* transition state in the aqueous oxidation of the Ge-Ge bond of GeH2(OH)-GeH3 (a cluster model of germanium) by H2O2 with NH3, 3 further explicit waters, etchant at 1 mol/L, its parts already together, one-step oxidation; at this point: 2 Ge-O bonds form, Ge-Ge breaks, O-O breaks and H transfer: B3LYP-D4/C-PCM Ge-Ge bond distance (bond to the leaving group) 2.623 Å, absolute value of the imaginary frequency 480 cm-1, internuclear distance of the nascent Ge–O bond 1.910 Å, ∠(forming bond, bond to LG) 68 deg
* reaction H<sub>2</sub>O + Ga(OH)<sub>2</sub>(NHGaF<sub>2</sub>(H<sub>2</sub>O))(H<sub>2</sub>O) → Ga(OH)<sub>2</sub>(NH<sub>2</sub>)(H<sub>2</sub>O) + GaF<sub>2</sub>(OH)(H<sub>2</sub>O) in water, undissociated molecules at 1 mol/L in pure water, no explicit solvent: r2SCAN-D4/SMD//B3LYP-D4 (remark: checked against only a few measurements) Gibbs free energy of reaction at 25 °C -1.1 kJ/mol